[LDA on PBEsol geometries] CoSi (cobalt monosilicide) (space group P2₁3), N atoms randomly occupying interstitial sites, concentration of 6.2 per 100 host sites (remark: run without spin, though such a defect may be magnetic): N(EF) = 0.33 states/(eV atom)
[PBEsol on rescaled r²SCAN geometries] RuAl (ruthenium aluminide) (space group Pm3̄m), unsupported (110) film with a thickness of 2.95 nm, made, 14 ML thick (remark: functionals differ widely on its moments): N(EF) = 0.815 states/(eV atom)
[PBEsol] RhAl (rhodium aluminide) (space group Pm3̄m), ruthenium atoms randomly occupying rhodium lattice sites, c = 2.8/100 per lattice site, or 6% relative to Rh sites only: N(EF) = 0.20 states/(eV atom)
[PBEsol] TaN (tantalum nitride) (space group P6̄m2), vacancies created by randomly removing N atoms, c = 5.9/100 per lattice site, or 12% relative to N sites only: N(EF) = 0.21 states/(eV atom)
[r2SCAN] CuAl2 (space group I4/mcm), free-standing 1.84 nm thick (110) film, 17 atomic layers, both faces Al-terminated and cut 1.35 Å above the next Al layer, with 4.9 N atoms/nm² adsorbed in an ordered layer on the top face: density of states at the Fermi energy per conductor atom = 0.314 states/(eV atom)
[RPBE on rescaled r²SCAN geometries] TaP (space group I41md), free-standing 0.41 nm diameter [110] nanowire, 4 atoms per repeat, as Ta2P2: N(EF) = 0.466 states/(eV atom)
[r²SCAN on PBEsol geometries] NbSi₂ (niobium disilicide) (space group P6₂22), vacancies created by randomly removing Nb atoms, c = 3.2/100 per lattice site, or 10% relative to Nb sites only: N(EF) = 0.28 states/(eV atom)
[r²SCAN on rescaled PBEsol geometries] CoAl (cobalt aluminide) (space group Pm3̄m), unsupported Ø 0.42 nm nanowire with [111] axial orientation, made, 6 atoms per unit cell, composition Al₃Co₃: N(EF) = 0.718 states/(eV atom)